cubic sodium antimonide, +0.5% axial strain in the [001] direction by MACE-MPA-0 (machine-learned potential) -> total energy per atom referenced to zero strain 0.009 meV atom⁻¹, σ_uniaxial (tensile > 0) 0.023 GPa
orthorhombic lanthanum indate, -1.5% axial strain in the [100] direction by PET-MAD-S 1.6 (machine-learned potential) -> total energy per atom referenced to zero strain 1.516 meV atom⁻¹, σ_uniaxial (tensile > 0) -2.268 GPa
HfV3P2 (I4mm), +0.75% biaxial strain in the (110) plane by PET-OMAD-S (machine-learned potential) -> total energy per atom referenced to zero strain 1.958 meV atom⁻¹, average in-plane stress (tensile positive) 3.042 GPa
Ga3AlN4 (P-43m), +1.6% uniaxial strain along [001], other dimensions held by DFT-PBEsol -> total energy per atom referenced to zero strain 2.050 meV atom⁻¹, σ_uniaxial (tensile > 0) 4.347 GPa
CdGaSbTe (R3m, no. 160), +2.25% biaxial strain parallel to (0001) by SevenNet-0 (machine-learned potential) -> total energy per atom referenced to zero strain 5.188 meV atom⁻¹, average in-plane stress (tensile positive) 1.122 GPa
Ca3SeC3 (P-6m2), -1.5% uniaxial strain along [0001] by DFT (r2SCAN) -> total energy per atom referenced to zero strain 1.769 meV atom⁻¹, σ_uniaxial (tensile > 0) -1.993 GPa
In3AlP3Sb (Pmm2, no. 25), +3% biaxial strain parallel to (100) by revTPSS -> total energy per atom referenced to zero strain 16.36 meV atom⁻¹, average in-plane stress (tensile positive) 3.369 GPa
Sc2SiTe (R-3m, no. 166), +2% biaxial strain parallel to (10-10) by PET-OMat-S (machine-learned potential) -> total energy per atom referenced to zero strain 6.632 meV atom⁻¹, average in-plane stress (tensile positive) 2.248 GPa
zirconium germanate (ZrGeO4) (Cmmm, no. 65), -2.25% axial strain in the [100] direction by DFT-PBEsol -> total energy per atom referenced to zero strain 6.083 meV atom⁻¹, σ_uniaxial (tensile > 0) -7.677 GPa
InGa4P2As3 (R3m, no. 160), -1.2% biaxial strain parallel to (0001) by DFT (r2SCAN) -> total energy per atom referenced to zero strain 3.543 meV atom⁻¹, average in-plane stress (tensile positive) -2.114 GPa
Sn4TiS4Se6 (P3m1, no. 156), +2.25% biaxial strain parallel to (0001) by r2SCAN+D3(BJ) -> total energy per atom referenced to zero strain 10.62 meV atom⁻¹, average in-plane stress (tensile positive) 3.008 GPa
YScAu2Ge2 (P3m1), +1.6% biaxial strain in the (0001) plane by rev-vdW-DF2 -> total energy per atom referenced to zero strain 7.060 meV atom⁻¹, average in-plane stress (tensile positive) 3.548 GPa
CsSnF2Br (Cm), -1.5% uniaxial strain along [010] by PBEsol+D3(BJ) -> total energy per atom referenced to zero strain 0.637 meV atom⁻¹, σ_uniaxial (tensile > 0) -0.464 GPa
IrIn6 (P4/mmm), +1.5% biaxial strain in the (110) plane by DFT-PBEsol -> total energy per atom referenced to zero strain 0.687 meV atom⁻¹, average in-plane stress (tensile positive) 0.636 GPa
rhombohedral potassium niobate, +1.5% axial strain in the [1-100] direction by TM -> total energy per atom referenced to zero strain 1.222 meV atom⁻¹, σ_uniaxial (tensile > 0) 2.192 GPa
HfTiN2S (I4mm, no. 107), -0.5% biaxial strain parallel to (001) by DFT (r2SCAN) -> total energy per atom referenced to zero strain 0.655 meV atom⁻¹, average in-plane stress (tensile positive) -1.133 GPa
K3AlP2 (Ibam, no. 72), +0.8% biaxial strain parallel to (001) by PET-MAD-S 1.6 (machine-learned potential) -> total energy per atom referenced to zero strain 0.557 meV atom⁻¹, average in-plane stress (tensile positive) 0.365 GPa
YPd2Al (P6_3/mmc, no. 194), +1.12% shear deformation between [11-20] and [1-100] by PET-OMAD-S (machine-learned potential) -> total energy per atom referenced to zero strain 0.272 meV atom⁻¹, shear stress 0.428 GPa
MgSnO3 (P21/m), -1.6% uniaxial strain along [010] by BEEF-vdW -> total energy per atom referenced to zero strain 2.268 meV atom⁻¹, σ_uniaxial (tensile > 0) -3.196 GPa
Mg2ZnO3 (I4/mmm, no. 139), +1.6% axial strain in the [001] direction by PET-OMat-S+D3(BJ) (machine-learned potential) -> total energy per atom referenced to zero strain 1.591 meV atom⁻¹, σ_uniaxial (tensile > 0) 3.226 GPa
CdIn4P4Se (R3m, no. 160), +3.6% shear deformation between [1-100] and [11-20] by vdW-DF -> total energy per atom referenced to zero strain 3.175 meV atom⁻¹, shear stress 0.994 GPa
AlBNP (P3m1, no. 156), -1.5% biaxial strain parallel to (0001) by DFT (r2SCAN) -> total energy per atom referenced to zero strain 7.909 meV atom⁻¹, average in-plane stress (tensile positive) -7.371 GPa
CeSnO4 (P4/mmm, no. 123), -1.5% biaxial strain parallel to (001) by DFT-PBEsol -> total energy per atom referenced to zero strain 8.003 meV atom⁻¹, average in-plane stress (tensile positive) -6.850 GPa
cubic diamond (carbon), +2.25% shear deformation between [001] and [110] by N12 -> total energy per atom referenced to zero strain 4.836 meV atom⁻¹, shear stress 12.50 GPa
ordered In1.5Al0.5S3 (Cm, no. 8), +2.4% shear deformation between [100] and [010] by DFT (LDA) (remark: doubtful: the cells may differ in a second way, such as a distortion that only some of them made, so their differences needn't come from the stated change) -> total energy per atom referenced to zero strain 0.142 meV atom⁻¹, shear stress 0.509 GPa
Sn4SSeTe2 (R3m, no. 160), +1.2% biaxial strain parallel to (11-20) by PET-OMat-S (machine-learned potential) -> total energy per atom referenced to zero strain 1.618 meV atom⁻¹, average in-plane stress (tensile positive) 0.664 GPa
tetragonal silicon disulfide (I-42d, no. 122), +3.38% shear deformation between [110] and [001] by DFT (LDA) -> total energy per atom referenced to zero strain 3.103 meV atom⁻¹, shear stress 1.438 GPa
ZnMoN2 (P6_3/mmc, no. 194), +1% biaxial strain parallel to (0001) by DFT (LDA) -> total energy per atom referenced to zero strain 3.996 meV atom⁻¹, average in-plane stress (tensile positive) 6.596 GPa
LiAuH2 (R-3m, no. 166), uniaxial [11-20] strain of -3%, laterally clamped by DFT (LDA) -> total energy per atom referenced to zero strain 2.558 meV atom⁻¹, σ_uniaxial (tensile > 0) -2.505 GPa
high-temperature tetragonal niobium oxyphosphate, (100)-plane biaxial strain: +1.6%, cell clamped out of plane by DFT-PBEsol -> total energy per atom referenced to zero strain 4.788 meV atom⁻¹, average in-plane stress (tensile positive) 3.761 GPa
ordered Mg0.5Zn0.5Se (P-4m2, no. 115), +2.25% shear deformation between [100] and [001] by PBEsol+U -> total energy per atom referenced to zero strain 1.004 meV atom⁻¹, shear stress 0.588 GPa
ordered In0.5Al0.5Sb (P-4m2, no. 115), -1.6% biaxial strain parallel to (001) by MS0 -> total energy per atom referenced to zero strain 3.825 meV atom⁻¹, average in-plane stress (tensile positive) -1.236 GPa